Computed values

vdW-DF2 run on N adatom on clean Rh(111), 1.01/nm² coverage finished: minimum N-Rh distance between adsorbate N and surface Rh = 1.93 Å